Calculated properties

tantalum gallium nitride (Ta3Ga2N) (space group P4132, no. 213), (001)-oriented surface, thickness t = 7.0 Å | PBEsol | surface energy γ 2.46 J/m^2
tantalum titanium oxide (Ta2TiO6) (space group P42/mnm, no. 136), (001)-oriented surface, thickness t = 13.3 Å | PBEsol | density of electronic states g(E) within roughly 0.2 eV on either side of the Fermi level 0.432 states/eV per atom | electron spin polarization in an energy window around EF 27.97 % | largest atomic spin magnetic moment 0.277 μB